First-principles data

Formula & Symmetry & Case & Method & two-signed Seebeck coefficient at 900 K [uV/K] \\
\hline
SnSr$_3$I$_2$ & C2/m & temperature: 900, bands: hse06, doping: 19 & Boltzmann transport in two models of scattering (r2SCAN's bands fitted to HSE06's, with spin-orbit coupling) & -212 \\
ZrIBr & Cm & temperature: 900, bands: hse06, doping: 19 & Boltzmann transport in two models of scattering (r2SCAN's bands fitted to HSE06's, with spin-orbit coupling) & 219 \\
Al$_2$Ga$_2$Au$_3$CuTe$_8$ & P$\bar{4}$ & temperature: 900, bands: hse06, doping: 19 & Boltzmann transport in two models of scattering (r2SCAN's bands fitted to HSE06's, with spin-orbit coupling) & -284 \\
LaNa$_6$Sb$_3$ & R$\bar{3}$m & temperature: 900, bands: hse06, doping: 19 & Boltzmann transport in two models of scattering (r2SCAN's bands fitted to HSE06's, with spin-orbit coupling) & 255 \\
BiZn$_2$Sb$_3$ & P4$_1$ & temperature: 900, bands: hse06, doping: 19 & Boltzmann transport in two models of scattering (r2SCAN's bands fitted to HSE06's, with spin-orbit coupling) & 0.0 \\
Sn$_3$RbSb$_3$ & Pnma & temperature: 900, bands: hse06, doping: 19 & Boltzmann transport in two models of scattering (r2SCAN's bands fitted to HSE06's, with spin-orbit coupling) & 65 \\